We ran r²SCAN on TaAu₂Zn (P4/mmm) and found that its unscreened plasma energy of free electrons is 7.23 eV, its least unscreened plasma energy over polarisations is 5.99 eV, its lowest plasmon is 12.68 eV, its plasmonic quality −ε1/ε2 at 633 nm is 0.68, its sunlight absorbed by an opaque piece is 33 % and its daylight through a 10 nm film is 41 %.
We ran r²SCAN on Ti₅Ge₂As₂ (Cmce) and found that its unscreened plasma energy of free electrons is 1.95 eV, its least unscreened plasma energy over polarisations is 1.75 eV, its lowest plasmon is 19.13 eV, its sunlight absorbed by an opaque piece is 48 %, its daylight through a 10 nm film is 33 % and its width of hyperbolic range is 0.00 eV.
When Sr₂Ag₃AuSn₄ (P-4m2) is calculated with r²SCAN, the unscreened plasma energy of free electrons is 5.30 eV, the least unscreened plasma energy over polarisations is 4.60 eV, the lowest plasmon is 11.71 eV, the plasmonic quality −ε1/ε2 at 633 nm is 0.61, the sunlight absorbed by an opaque piece is 36 % and the daylight through a 10 nm film is 45 %.
When Dy₂AuAl₆Si₄ (R-3m) is calculated with r²SCAN, the unscreened plasma energy of free electrons is 4.18 eV, the least unscreened plasma energy over polarisations is 1.42 eV, the lowest plasmon is 15.72 eV, the sunlight absorbed by an opaque piece is 48 %, the daylight through a 10 nm film is 23 % and the width of hyperbolic range is 0.48 eV.
When PdAgZn₂ (P4/mmm) is calculated with r²SCAN, the unscreened plasma energy of free electrons is 8.55 eV, the least unscreened plasma energy over polarisations is 8.39 eV, the plasmonic quality −ε1/ε2 at 633 nm is 5.3, the sunlight absorbed by an opaque piece is 17 %, the daylight through a 10 nm film is 60 % and the width of hyperbolic range is 0.00 eV.
We ran r²SCAN on La3PdC (C2/m) and found that its unscreened plasma energy of free electrons is 1.96 eV, its least unscreened plasma energy over polarisations is 1.79 eV, its lowest plasmon is 11.17 eV, its sunlight absorbed by an opaque piece is 48 %, its daylight through a 10 nm film is 29 % and its width of hyperbolic range is 0.00 eV.
We ran r²SCAN on PtSnSb (P21/c) and found that its unscreened plasma energy of free electrons is 4.63 eV, its least unscreened plasma energy over polarisations is 3.18 eV, its lowest plasmon is 15.29 eV, its sunlight absorbed by an opaque piece is 45 %, its daylight through a 10 nm film is 19 % and its width of hyperbolic range is 0.17 eV.
We ran r²SCAN on Mg₃Zn₂In (P4/mmm) and found that its unscreened plasma energy of free electrons is 8.87 eV, its least unscreened plasma energy over polarisations is 8.74 eV, its lowest plasmon is 11.67 eV, its plasmonic quality −ε1/ε2 at 633 nm is 1.3, its sunlight absorbed by an opaque piece is 14 % and its daylight through a 10 nm film is 18 %.
When CaTiPd₂ (P4/mmm) is calculated with r²SCAN, the unscreened plasma energy of free electrons is 4.20 eV, the least unscreened plasma energy over polarisations is 3.08 eV, the lowest plasmon is 10.35 eV, the plasmonic quality −ε1/ε2 at 633 nm is 0.27, the sunlight absorbed by an opaque piece is 42 % and the daylight through a 10 nm film is 34 %.
We ran r²SCAN on RhPdSb4 (P21/c) and found that its unscreened plasma energy of free electrons is 3.19 eV, its least unscreened plasma energy over polarisations is 2.93 eV, its lowest plasmon is 16.76 eV, its sunlight absorbed by an opaque piece is 42 %, its daylight through a 10 nm film is 14 % and its width of hyperbolic range is 0.00 eV.
When CaMg₂Ag (Cmcm) is calculated with r²SCAN, the unscreened plasma energy of free electrons is 5.02 eV, the least unscreened plasma energy over polarisations is 4.09 eV, the lowest plasmon is 9.10 eV, the plasmonic quality −ε1/ε2 at 633 nm is 1.0, the sunlight absorbed by an opaque piece is 23 % and the daylight through a 10 nm film is 30 %.
We ran r²SCAN on NdB4 (P4/mbm) and found that its unscreened plasma energy of free electrons is 3.00 eV, its least unscreened plasma energy over polarisations is 2.66 eV, its lowest plasmon is 17.62 eV, its sunlight absorbed by an opaque piece is 51 %, its daylight through a 10 nm film is 50 % and its width of hyperbolic range is 0.00 eV.
When CaLaAu₄Zn₂ (P4/mmm) is calculated with r²SCAN, the unscreened plasma energy of free electrons is 5.43 eV, the lowest plasmon is 11.77 eV, the plasmonic quality −ε1/ε2 at 633 nm is 1.4, the sunlight absorbed by an opaque piece is 26 %, the daylight through a 10 nm film is 37 % and the width of hyperbolic range is 0.00 eV.
We ran r2SCAN+rVV10 on Sr₃Y₃MgTe₈ (R-3m) and found that its unscreened plasma energy of free electrons is 2.22 eV, its least unscreened plasma energy over polarisations is 2.11 eV, its lowest plasmon is 0.83 eV, its width of clear window above plasmon is 0.24 eV, its sunlight absorbed by an opaque piece is 76 % and its daylight through a 10 nm film is 81 %.
We ran r²SCAN on AgNiS₄ (P2/c) and found that its unscreened plasma energy of free electrons is 2.32 eV, its least unscreened plasma energy over polarisations is 1.67 eV, its lowest plasmon is 18.91 eV, its sunlight absorbed by an opaque piece is 66 %, its daylight through a 10 nm film is 48 % and its width of hyperbolic range is 0.00 eV.
We ran r²SCAN on WCoRu2 (P4/mmm) and found that its unscreened plasma energy of free electrons is 5.05 eV, its least unscreened plasma energy over polarisations is 4.44 eV, its lowest plasmon is 10.60 eV, its plasmonic quality −ε1/ε2 at 633 nm is 0.09, its sunlight absorbed by an opaque piece is 31 % and its daylight through a 10 nm film is 8 %.